BaAlF6 (R-3m, #166); r2SCAN meta-GGA; states at the Fermi level per eV per atom of its element (Ba 5d) 0.012; states at the Fermi level per eV per atom of its element (Al 3p) 0.004; states at the Fermi level per eV per atom of its element (F 2p) 0.60
La6In5Ge (Cmmm, #65); r2SCAN meta-GGA; colour CIELAB (L*) 82; colour CIELAB (a*) -1; colour CIELAB (b*) 3; colour CIELAB (C*) 3
Sc2Pd2Si3 (Cmcm, #63); r2SCAN meta-GGA; shear modulus 74.1 GPa; Young's modulus 189 GPa; Poisson ratio 0.27; density 5.60 g/cm³; hydrostatic bulk modulus 137 GPa; universal anisotropy index 0.07
TlFeTiS3 (P-1); r2SCAN meta-GGA; nearest neighbours (Fe–S) 2.26 Å; nearest neighbours (Ti–S) 2.40 Å; nearest neighbours (Tl–S) 3.08 Å
Ta3SiS6 (P63/mcm); r2SCAN meta-GGA; mean Bader basin volume (Ta) 13.1 Å³; mean Bader basin volume (Si) 13.8 Å³; mean Bader basin volume (S) 22.3 Å³
ordered BaAg2Sb0.5As1.5 (P-4m2, #115); r2SCAN meta-GGA; quadrupole coupling size (Sb) 416 MHz; highest NQR line (Sb) 125 MHz
Gd3CBr5 (P-1, #2); r2SCAN+rVV10; calculated band gap 0.57 eV
YW2MoO8 (P2/c, #13); r2SCAN+U shifted to the HSE06 gap; refractive index at long wavelengths 2.41; electronic permittivity 5.81; refractive index at 589 nm 2.47; birefringence at long wavelengths 0.108; birefringence at 589 nm 0.287; onset of direct absorption at 1 per μm 1.59 eV
Mn4Se2S3 (C2/m); r2SCAN meta-GGA; states at the Fermi level per eV per atom of its element (Mn 3d) 0.23; states at the Fermi level per eV per atom of its element (Se 4p) 0.44; states at the Fermi level per eV per atom of its element (S 3p) 0.25
La6GeAs2Te3 (C2/m, #12); r2SCAN+rVV10; mean Bader charge (La) 1.59 e; mean Bader charge (Ge) -1.91 e; mean Bader charge (As) -1.78 e; mean Bader charge (Te) -1.34 e
LuCu6O8 (Fm-3m); r2SCAN meta-GGA; elastic constant (C11) 200 GPa; elastic constant (C12) 121 GPa; elastic constant (C44) 49.0 GPa
Sr4NiSn8 (Pmm2, #25); r2SCAN meta-GGA; volume 29.6 Å³/atom
Mg8RhZn2 (C2/m); r2SCAN meta-GGA; interband ε2 (0.5 eV) 98; interband ε2 (0.75 eV) 55; interband ε2 (1 eV) 31; interband ε2 (1.25 eV) 24; interband ε2 (1.5 eV) 29; interband ε2 (2 eV) 22
SrCu2Ga (P6_3/mmc, #194); r2SCAN meta-GGA; interband ε2 (3 eV) 3.3; interband ε2 (5 eV) 5.1
Sc4Ir7Sn6 (Im-3m, #229); r2SCAN meta-GGA; states at Fermi level with spin-orbit coupling 0.42 per eV per atom
ordered Sn0.5Ge0.5Sb (R-3m, #166); r2SCAN+rVV10; interband ε2 (0.5 eV) 60; interband ε2 (0.75 eV) 65; interband ε2 (1 eV) 97; interband ε2 (1.25 eV) 38; interband ε2 (1.5 eV) 33; interband ε2 (2 eV) 17
C10H7BF2 (P21/c); r2SCAN+rVV10; mean Bader charge (C) -0.10 e; mean Bader charge (H) 0.06 e; mean Bader charge (B) 2.33 e; mean Bader charge (F) -0.86 e
CsHoMnCl6 (P312, #149); r2SCAN+U+rVV10; hole mass (in the ab plane) 9.9 m_e; hole mass (along c) 17 m_e
C2H12F5N6Sb (C2/m, #12); r2SCAN+rVV10; nearest neighbours (N–H) 1.01 Å; nearest neighbours (C–N) 1.33 Å; nearest neighbours (H–F) 1.79 Å; nearest neighbours (Sb–F) 1.95 Å
Rb2ZrSi2O7 (P2_1/m, #11); r2SCAN shifted to the HSE06 gap; refractive index at long wavelengths 1.69; electronic permittivity 2.87; refractive index at 589 nm 1.71; birefringence at long wavelengths 0.041; birefringence at 589 nm 0.044; Abbe number 54
Mg2(O2)F5 (Cmmm); r2SCAN meta-GGA; electrons per atom (filled shells, O 2p) 3.4; band centre from the valence band top (filled shells, O 2p) -6.66 eV; electrons per atom (filled shells, F 2p) 5.8; band centre from the valence band top (filled shells, F 2p) -1.50 eV
CuVO3 (Im-3, #204); r2SCAN meta-GGA; nearest neighbours (V–O) 1.90 Å; nearest neighbours (Cu–O) 1.95 Å
LiPtCl4 (C2/c); r2SCAN+rVV10; formation energy -1.11 eV/atom
gamma-Cu3Sn (Fm-3m, #225); r2SCAN meta-GGA; reflectance (450 nm) 62 %; reflectance (550 nm) 61 %; reflectance (633 nm) 56 %; reflectance (650 nm) 54 %
MnScF7 (P2_1, #4); r2SCAN+U; largest spin moment within a sphere 2.41 μB; best other order less best altermagnet -0.2 meV per magnetic atom
CaGa2Al2 (I4/mmm, #139); r2SCAN meta-GGA; mean interband ε2 from 800 to 2500 nm 19
Zr6SnN (R-3, #148); r2SCAN meta-GGA; mean Bader basin volume (Zr) 20.2 Å³; mean Bader basin volume (Sn) 30.9 Å³; mean Bader basin volume (N) 12.5 Å³
C26H16F8P2 (P-1, #2); r2SCAN+rVV10; nearest neighbours (C–H) 1.08 Å; nearest neighbours (C–F) 1.35 Å; nearest neighbours (C–C) 1.38 Å; nearest neighbours (C–P) 1.83 Å
ordered LaRuGe0.5Si0.5 (P4mm, #99); r2SCAN meta-GGA; nearest neighbours (Ru–Si) 2.43 Å; nearest neighbours (Ru–Ge) 2.51 Å; nearest neighbours (La–Ru) 3.07 Å
Sc6MnIr5 (Cmmm); r2SCAN meta-GGA; electrons per atom (filled shells, Sc 3d) 1.9; band centre from the Fermi level (filled shells, Sc 3d) -2.88 eV; electrons per atom (filled shells, Mn 3d) 5.5; band centre from the Fermi level (filled shells, Mn 3d) -3.74 eV; electrons per atom (filled shells, Ir 5d) 8.1; band centre from the Fermi level (filled shells, Ir 5d) -3.14 eV
BiAuBr6 (P-1, #2); r2SCAN+rVV10 shifted to the HSE06 gap; refractive index at 589 nm (nearly perpendicular to the ab plane) 2.26; refractive index at 589 nm (at 5° from a) 2.87; refractive index at 589 nm (at 25° from b) 3.10
Nd4Re2O11 (P4_2/n, #86); HSE06 hybrid DFT (remark: 4f levels left out); calculated band gap 1.64 eV